Calculated properties

Pt in place of one Ni atom 1.7 Å below the Ni/Si-terminated NiSi(111) surface (axes b < a < c) was studied in rev-vdW-DF2 (remark: this method missed its lab check on pure metals), where its Pt-for-Ni substitutional energy E_subst (reference states: pure solid Pt, pure ferromagnetic solid Ni) equals -0.26 eV and its seg. energy (ref. like site at depth 4.0 Å, negative favors this site) equals -0.10 eV.
P in place of one Ru atom in the top plane of the Ru(0001) surface was studied in BEEF-vdW on rescaled rev-vdW-DF2 geometries (remark: the same calculation in rev-vdW-DF2 missed its lab check on pure metals), where its ΔE_sub (P from PH3(g) − 3/2 H2(g), Ru to Ru(s)) equals -1.50 eV and its seg. energy (ref. like site at depth 4.2 Å, negative favors this site) equals -1.87 eV.
Zn in place of one Si atom 2.7 Å below the Si-terminated hexagonal MoSi2(10-11) surface was studied in RPBE on rescaled rev-vdW-DF2 geometries (remark: the same calculation in rev-vdW-DF2 missed its lab check on pure metals), where its Zn_Si defect formation energy with chemical potentials from solid Zn and solid Si equals 0.93 eV and its seg. energy (ref. like site at depth 4.5 Å, negative favors this site) equals -0.03 eV.
Within PBEsol on r2SCAN geometries, Ti_Ta in a-TaN (averaged over the different sites) (remark: not checked against measurements; a learned potential made the glass) is found to have a ΔE_sub, reference: bulk Ti, bulk Ta of -1.08 eV.
the CoSi2(111) slab with one Ga atom substituted at the Co site 3.8 Å below its Si-terminated surface was studied in r2SCAN+rVV10 on rescaled rev-vdW-DF2 geometries (remark: the same calculation in rev-vdW-DF2 missed its lab check on pure metals; the thin clean slab is slightly more stable with its upper planes slid), where its ΔE for host + GaH3(g) → host with Ga replacing one Co + 3/2 H2(g) + Co(s, ferromagnetic) equals 0.55 eV.
the NbSi2(10-12) slab with one C atom substituted at the Nb site 1.2 Å below its Si-terminated surface (optimized geometry has C off its nominal site) was studied in RPBE on rescaled rev-vdW-DF2 geometries (remark: the same calculation in rev-vdW-DF2 missed its lab check on pure metals; metastable, as the impurity lies over 1 eV lower away from the site), where its ΔE_sub for C replacing Nb, with μ(C) = E(CH4, gas) − 2 E(H2, gas) and μ(Nb) = E(solid Nb) per atom equals 6.06 eV and its seg. energy (ref. like site at depth 4.1 Å, negative favors this site) equals -1.11 eV.
Si in place of one W atom 5.1 Å below the Si-terminated tetragonal WSi2(112) surface was studied in RPBE on rescaled rev-vdW-DF2 geometries (remark: the same calculation in rev-vdW-DF2 missed its lab check on pure metals), where its Si_W defect formation energy with chemical potentials from solid Si and solid W equals 3.48 eV.
substitutional Mo on the Ni site 3.8 Å below the Ni-terminated δ-Ni2Si(100) surface (unit cell with b < a < c) was studied in RPBE on rescaled rev-vdW-DF2 geometries (remark: the same calculation in rev-vdW-DF2 missed its lab check on pure metals; the clean slab may be magnetic), where its Mo-for-Ni substitutional energy E_subst (reference states: pure solid Mo, pure ferromagnetic solid Ni) equals 1.30 eV.